Computed values

crystal & space group & case & theory & remark & result \\
\hline
wurtzite AlN with 8.33% Y on the cation sublattice, the Y atoms occupying only every other basal plane & - & stress-free, Al44Y4N48 cell, uniform polarization reversal through the layered hexagonal structure & DFT-LDA & not checked against measurements & energy barrier for polarization reversal 210.7 meV per formula unit; ΔE between final and initial polarization states, E$_{final}$ − E$_{initial}$, with dopants kept on their original sites 0.0 meV per formula unit \\
MoSi2 & I4/mmm & Cu on Si's site, rich limits set by the pure elements or spontaneous vacancies, ignoring other compounds & optB86b-vdW on r2SCAN geometries & not checked against measurements; may not be converged with the cell's size & heat of solution of bulk copper at the Mo-rich limit 0.63 eV; heat of solution of bulk copper at the Si-rich limit 1.32 eV \\
gas-phase reaction MoOF4 + Si(NH2)(OSiH3)3 → MoO(NHSi(OSiH3)3)F3 + HF & - & second reactant: a molecular model of an amino group on oxide; surface modeled: silicon oxynitride & ωB97M-V//ωB97X-D3(BJ) & - & transmission coefficient κ (Eckart tunneling, highest TS, 100 °C) 1.3; transmission coefficient κ (Eckart tunneling, highest TS, 200 °C) 1.2; transmission coefficient κ (Eckart tunneling, highest TS, 300 °C) 1.1; transmission coefficient κ (Eckart tunneling, highest TS, 400 °C) 1.1 \\
aqueous cleavage of the Si-O bond of Si(CH2SiH3)(OH)2-OSiH3 (a cluster model of a low-k film or a silane's monolayer) by HF with H3O⁺ & - & 3 further explicit waters, etchant at 1 mol/L, its parts already together, associative path & r2SCAN-D4/SMD//B3LYP-D4 & this method missed its lab check & ΔG(separated reactants → adduct Int4) at 25 °C 45.1 kJ mol⁻¹; ΔG of the product complex vs. separated reactants (25 °C) 8.6 kJ mol⁻¹ \\
lone sodium adatom on suspended monolayer graphene with a carbon monovacancy & - & - & HSE06+rVV10 on r2SCAN+rVV10 geometries & not checked against measurements & E$_{b}$ for penetration through the sheet, from the landing site 5.94 eV \\
antiparallel bilayer HfSe$_{2}$ halfway between the AbC AcB and AbC BaC stackings & - & under a vertical pressure of 1 GPa, sites lettered from the bottom, anions in capitals & DFT-LDA & not checked against measurements & H − H(AbC AcB) 18.23 meV per unit cell; interlayer separation measured between the facing planes of atoms 2.943 Å \\
amorphous InGaZnO4 & - & O atom (bonded to 1 In, 1 Ga and 1 Zn; 3.35 Å from the defect) at an O vacancy (charge 0; the missing O was bonded to 2 In and 2 Zn; nearest metals In at 1.4 Å, Zn at 1.8 Å, In at 2.4 Å, Zn at 2.8 Å and In at 3.8 Å) & r²SCAN & such values missed their lab check; a learned potential made the glass & NQCC C_Q for ¹⁷O 4.40 MHz; quadrupolar asymmetry 0.79 \\
tetragonal perovskite TiBaO$_{3}$ & - & gallium substitutional on titanium (Ga$_\text{Ti}$), with the pure elements as reservoirs & HSE & the perfect host is probably unstable at 0 K; a hybrid suits this metal reservoir poorly; not checked against measurements & formation energy with the Fermi level at midgap 5.12 eV; thermodynamically stable charge state at E$_{F}$ = E$_{VBM}$ + E$_{g}$/2 -1 e; E$_{f}$(q = +1, E$_{F}$ = E$_{VBM}$) 6.03 eV; E$_{f}$(q = -1, E$_{F}$ = E$_{VBM}$) 6.81 eV \\
interstitial H near the interface of amorphous Al2O3 on amorphous InGaZn4O7 & - & 1.7 Å into the amorphous InGaZn4O7 from interface 2, bonded to 1 O at charge +1, bonded to 2 Zn at charge -1 & HSE & one site in one model; one charge is only metastable; the glass itself may hold the carrier; its depth differs with its charge; this method missed its lab check & (+1/-1) charge transition level above the VBM of amorphous InGaZn$_{4}$O$_{7}$ 3.40 eV; trap depth below the conduction band of amorphous InGaZn$_{4}$O$_{7}$, +1/-1 transition -0.93 eV; (+1/-1) charge transition level above the VBM of amorphous Al$_{2}$O$_{3}$ 3.55 eV; trap depth below the conduction band of amorphous Al$_{2}$O$_{3}$, +1/-1 transition 1.88 eV \\
Si(100)-2×1 with both atoms of every dimer capped by a single H & - & reaction Si-H* + Ir(acac)3 → Si-Ir(acac)2* + Hacac (ligand exchange on a hydrogen-ended surface), 1.18 nm² cell & r2SCAN+rVV10 & not checked against measurements; a structure isn't fully relaxed; crowded by its periodic images & TS energy vs. separated reactants 1.23 eV \\
Si-H cleavage by H2O(l) in SiH(SiH$_{3}$)$_{2}$-H (cluster model for Si) & - & no further explicit waters, etchant at 1 mol/L, direct path with no adduct & LC-ωPBE-D3(BJ)/SMD//B3LYP-D4 & this method missed its lab check; the change with temperature is unreliable & log10 of the Eyring rate constant per bond (s⁻¹) in pure water at 80 °C -15.1; log10 of the Eyring rate constant per bond (s⁻¹) in pure water at 160 °C -10.7 \\
RhSi (1 0 1) & Pnma & outer planes as cut: Rh2/Rh2/Si/Si at depths of 0.0/1.7/1.9/2.4 Å, axes: 5.6 × 3.1 × 6.4 Å & optB88-vdW//rev-vdW-DF2 & not checked against measurements & E$_{vac}$ − E$_{F}$ 4.65 eV \\
A-type La$_{2}$O$_{3}$ & - & oxygen vacancy complexed with a nitrogen substitutional on oxygen (V$_\text{O}$–N$_\text{O}$), in its lowest form at each charge & HSE & not checked against measurements & change in defect formation energy at -1.5% volumetric strain under hydrostatic deformation, charge state -1, Fermi level at the VBM 111 meV; change in defect formation energy at +1.5% volumetric strain under hydrostatic deformation, charge state -1, Fermi level at the VBM -119 meV; E$_{form}$(ε$_{biax}$ = -2%) − E$_{form}$(ε$_{biax}$ = 0), (001) plane, q = -1, E$_{F}$ = E$_{V}$ 199 meV; E$_{form}$(ε$_{biax}$ = +2%) − E$_{form}$(ε$_{biax}$ = 0), (001) plane, q = -1, E$_{F}$ = E$_{V}$ -323 meV; formation energy at -1% strain under [100] uniaxial stress relative to the unstrained crystal, charge state -1, energetically most favourable orientation, Fermi level at the valence band maximum -12 meV; formation energy at +1% strain under [100] uniaxial stress relative to the unstrained crystal, charge state -1, energetically most favourable orientation, Fermi level at the valence band maximum -35 meV \\
pair of neutral Cl and Xe atoms in vacuum & - & lowest electronic state found, spin-unrestricted & scalar-relativistic Hartree-Fock & unlike r2SCAN's & 2M_S at R = 0.25 Å 5; 2M_S at R = 0.4 Å 3; 2M_S at R = 0.45 Å 3 \\
zinc-blende InP & F-43m & Ga on P's site, net spin 2 μB at charge +2 and 3 μB at charge +1 & DD-r2SCAN & one charge is never the lowest (negative U); the same atoms are lower as another defect; the spin is unsure; such values missed their lab check & vertical emission energy for radiative electron capture at charge state +2 0.88 eV; vertical optical ionization energy, hole to the valence band, initial charge state +2 0.60 eV \\
OH-terminated m-HfO$_{2}$(-111) (terminal OH: 2.3 nm⁻², bridging OH: 2.3 nm⁻²) & - & C atom (bonded to H, N and 2 C; one of 2 alike) of intact adsorbed SiH3(NiPr2), coverage 0.76 per nm² & r2SCAN+rVV10 & - & bonded C–H distance 1.09 Å; bonded C–N distance 1.49 Å; shortest C-C bond distance 1.52 Å; longest C–C bond 1.53 Å; height along the surface normal, measured from the adsorbate-free slab's topmost heavy atom 2.4 Å \\
the reaction SiHF* → SiH* + F* on Mo(321) & - & - & RPBE//rev-vdW-DF2 & not checked against measurements & ΔE of reaction with adsorbates at infinite separation -0.44 eV \\
splitting of surface-bound Mo(NH$_{3}$) into surface-bound Mo(NH$_{2}$) and one hydrogen adatom on the (001) face of beta-Mo$_{2}$N terminated by molybdenum and nitrogen & - & - & optB88-vdW//rev-vdW-DF2 & the same calculation in rev-vdW-DF2 missed its lab check; the barrier may be too low, as DFT didn't follow the whole path & activation barrier relative to the adsorbed reactant 0.81 eV \\
H_O in a-InZnO (In:Zn = 1:3) & - & mean over sites & HISS + transition-state theory with r2SCAN prefactors & a learned potential made the glass; not checked against measurements; only 10 of 21 sites gave a value; in r2SCAN it would probably ionise first at some sites & log₁₀ Γ (Γ in s⁻¹), minimum-barrier H hop between metal sites, charge +1, T = 100 °C -6.9; log₁₀ Γ (Γ in s⁻¹), minimum-barrier H hop between metal sites, charge +1, T = 250 °C -1.0; log₁₀ Γ (Γ in s⁻¹), minimum-barrier H hop between metal sites, charge +1, T = 400 °C 2.3 \\
amorphous In-Ga-Zn oxide (In:Ga:Zn = 1:1:4) & - & Zn atom (neighbours O at 1.92, 1.96 and 1.98 Å; H at 1.74 Å; nearest metal Zn at 2.80 Å; 1.74 Å from the defect) at an O vacancy holding one H (charge +1; as H on metal; the missing O was bonded to 4 Zn; nearest metals Zn at 2.0 Å, Zn at 2.0 Å, Zn at 2.0 Å, Zn at 3.0 Å and Zn at 3.4 Å) & r²SCAN & such values missed their lab check; a learned potential made the glass & ⁶⁷Zn quadrupole coupling C_Q (eQV_zz/h) -12.7 MHz; quadrupolar asymmetry 0.32 \\
lanthanum and niobium co-doped tetragonal-phase HfO$_{2}$ (P42/nmc), at 6.25% and 6.25% of cation sites, respectively & - & stress-free, one quasi-random Hf28La2Nb2O64 cell & r2SCAN+rVV10 & the tetragonal cell is distorted, and is tetragonal only on average & CN_eff(O) 3.2; average bond distance of O to its bonded neighbors 2.129 Å \\
reaction Co(EtCp)* → Co* + (EtCp)* on Al/Co-terminated CoAl(110) & - & - & harmonic transition-state theory on rev-vdW-DF2 & this method missed its lab check on barriers; DFT didn't follow the whole path & log10 of the forward rate coefficient in s⁻¹ at 200 °C -1.8; log10 of the forward rate coefficient in s⁻¹ at 300 °C 0.7; log10 of the forward rate coefficient in s⁻¹ at 400 °C 2.4 \\
complex stacking fault on (1 1 1) with displacement vector 1/6[1 1 -2] in L12 Al3Li & - & - & LAK + Landauer transport & the same calculation in r2SCAN missed its lab check on pure metals' clean boundaries & areal resistance 0.341 fΩ m²; mean electron reflection probability 23.1 %; Landauer G/A 0.6767 ×10¹⁵ S/m² \\
fluorinated β-Ga2O3(010), with 2.9 terminal F and 8.7 bridging F per nm² & - & etch step *GaF3 + HCl(g) → *GaF3-Cl + H (on 1 O) (HCl splitting its H-Cl bond), 1.37 nm² cell & r2SCAN+rVV10 & the surface is metastable, as it has a lower form & Ga-Cl distance at the transition state (a bond that the reaction forms) 2.85 Å; chlorine–hydrogen separation in the transition state for the bond that breaks 1.54 Å; transition-state imaginary frequency ν‡ (lower limit) 291 cm^-1 \\
free-standing α-PbO$_{2}$-type (Pbcn) SnO$_{2}$(001) slab with 4 cation layers & - & indexed on a 4.7 × 5.7 × 5.2 Å cell, bare & one-shot HSE06 on r2SCAN+rVV10 orbitals and geometries & not checked against measurements & bulk transformation energy from rutile (P42/mnm) to the polymorph from which the slab was cut 59.5 meV per cation \\
CHCHCHCHCH* on Ir(111) & - & - & optB88-vdW//rev-vdW-DF2 & the same calculation in rev-vdW-DF2 missed its lab check & ΔE$_{form}$ (ref. CH$_{4}$(g) and H$_{2}$(g)) 3.95 eV \\
pristine Cu(111) & - & Si atom (in SiH3; bonded to 3 H, and to 3 Cu of the surface) of the adsorbed product of the step SiH4 → SiH3* + H*, coverage 1.14 per nm² & RPBE ΔSCF on r2SCAN+rVV10 geometries & its lab check passed, but had no case like this; the product may have lower forms & Si 2p3/2 BE (vs. E$_{F}$, one-point calibration to experiment) 99.65 eV \\
W(110) slab, initially bare, with F surface coverage of 28.3 atoms per square nanometre & - & removal of one surface atom as WF6(g), 0.85 nm² cell & rev-vdW-DF2//r2SCAN+rVV10 & not checked against measurements; a rebuilt layer, which a real surface needn't reach; an upper bound & ΔE$_{removal}$ at the most favorable site found, with any ligands drawn from the surface 0.10 eV \\
gaseous OsO & - & name: osmium monoxide & r2SCAN-D4//ωB97X-D3(BJ) & not checked against measurements & anion VDE 2.05 eV \\
β-Si$_{3}$N$_{4}$(0001) (NH$_{2}$: 6.0/nm², NH: 6.0/nm²) & - & reaction N-H* + SiH2(NEt2)2 → N-SiH(NEt2)2* + H2 (first ligand exchange), 1.50 nm² cell & rev-vdW-DF2//r2SCAN+rVV10 & not checked against measurements & pre-reaction adsorption energy (negative = energetically favorable) -0.62 eV; ΔE$_{rxn}$ (separated reactants → separated products) -0.87 eV; energy of reaction ΔE$_{r}$ at the most favourable site studied (reactants and products both separated) -1.07 eV; energy of the adsorbed products relative to the separated reactants, prior to desorption -0.93 eV; desorption energy of the gas-phase product 0.06 eV \\
silicon-doped Hf$_{0.5}$Zr$_{0.5}$O$_{2}$, orthorhombic, space group Pbcn (No. 60), 18.8% cation-site doping & - & stress-free, one quasi-random Hf13Zr13Si6O64 cell & r2SCAN+rVV10 & - & CN_eff(Si) 5.4; average bond distance of Si to its bonded neighbors 1.786 Å; CN_eff(Hf) 5.8; average bond distance of Hf to its bonded neighbors 2.080 Å; CN_eff(Zr) 6.0; average bond distance of Zr to its bonded neighbors 2.113 Å \\
OH-terminated a-SiO$_{2}$ with 1.4 HF/nm² adsorbed (rearranged structure) & - & reaction HF(g) → HF(surface, split or whole), 1.45 nm² cell & RPBE//r2SCAN+rVV10 & not checked against measurements; a rebuilt layer, which a real surface needn't reach; one patch of a glass that a learned potential made & avg. reaction energy, zero to current coverage -0.70 eV; mean ΔE$_{rxn}$ from 0.7 nm⁻² up to this coverage -0.52 eV \\